Calculated properties

Q: What does rMS-RPBEl give for B2 GdAl (110) (5.1 Å film)?
A: The work function φ is 2.82 eV.

Q: What does PBEsol give for the (110) surface of Ti2NbRu3 [P4/mmm] (8.7 Å film)?
A: The work function φ is 4.59 eV.

Task: estimate the PBEsol result for the (100) surface of LaAgSb2 [P4/nmm] (8.8 Å film).
Answer: work function φ 3.87 eV

Q: What does HSE06 give for SmRh2Ge2 (100) [No. 139] (4.1 Å film)?
A: The work function φ is 4.20 eV.

Task: estimate the PBEsol result for the (100) surface of CaZrIr2Al [I-4m2] (8.4 Å film).
Answer: work function φ 3.66 eV

Task: estimate the rVV10 result for Co4Ni (010) [No. 71] (7.0 Å film).
Answer: work function φ 4.98 eV

Q: What does LDA give for a neutral vacancy on the Co sublattice (V_Co) in a sheet of CoAlCl6 (32-atom cell)?
A: The work function φ is 7.42 eV.

Task: estimate the HSE06 result for Ti3CN2 (010) [No. 63] (12.7 Å film).
Answer: work function φ 3.20 eV

Q: What does r2SCAN give for the (101) surface of Ti2Ge [P4/nmm] (9.7 Å film)?
A: The work function φ is 3.04 eV.

Q: What does r2SCAN give for Ti4Ag3 (110) [No. 139] (4.1 Å film)?
A: The work function φ is 3.81 eV.

Q: What does PBEsol give for Br at the Te position (Br_Te) (site 2 of 3) in a sheet of Bi2Te3 (1 in 18) (remark: doubtful)?
A: The work function φ is 4.14 eV.

Task: estimate the r2SCAN result for ScTa2Ru (010) [No. 71] (9.0 Å film).
Answer: work function φ 4.43 eV

Task: estimate the HSE06 result for the (11-20) surface of La2PtAl [R3m] (9.1 Å film).
Answer: work function φ 3.29 eV

Task: estimate the HSEsol result for the (010) surface of RuRhPtAl3 [Amm2] (8.3 Å film).
Answer: work function φ 4.92 eV

Task: estimate the r2SCAN result for TlSe-type In0.5Ga0.5Se (100) (8.1 Å film).
Answer: work function φ 5.13 eV

Task: estimate the PBEsol result for the (110) surface of ZrTi2Nb2N5 [I4mm] (6.5 Å film).
Answer: work function φ 2.96 eV